DFT results

compound	symmetry	system	method	remark	me* [m0]
Sc3B5N8	Cm, #8	-	GGA-PBEsol	doubtful	1.14
ordered Si0.5Ge1.5N2O	P1, #1	-	GGA-PBEsol	-	0.37
ordered H2Mg0.5Cd0.5O2	C2/m, #12	atomically thin sheet, layer count 2	r²SCAN+D3(BJ)	-	0.47
ordered CdAs0.5P1.5	C2, #5	-	r²SCAN	-	0.29
ZrSi2N4	P2_1/m, #11	-	r²SCAN	doubtful	1.74
Mg3As2	Pn-3m, #224	-	GGA-PBEsol	-	0.08
ordered GaTe0.5Se0.5	P6_3mc, #186	atomically thin sheet, layer count 4	DFT-LDA	doubtful: the gap is so narrow that the bands may be inverted	0.14
LaSiGeNbO8	I-4m2, #119	-	GGA-PBEsol	doubtful	2.73
CdGeBr2Cl4	-	atomically thin sheet	GGA-PBEsol	-	3.77
ordered Sn0.25Ge0.5Si0.25O2	P2, #3	-	GGA-PBEsol	-	0.24
Pb3SiGe2Cl18	R32, #155	-	DFT-LDA	doubtful	2.09
ordered Hf0.5Zr0.5Se2	C2/m, #12	atomically thin sheet, 1 monolayer	optB88-vdW	doubtful	0.32
ordered Al0.75Ga0.25Sb0.75As0.25	R3m, #160	-	GGA-PBEsol	doubtful: the gap is so narrow that the bands may be inverted	0.12
Al2ScGaN4	Cm	-	DFT-LDA	-	0.52
NaLi3PbO4	P-1	-	r²SCAN	-	0.40
Se2S	C2, #5	-	rev-vdW-DF2	-	0.20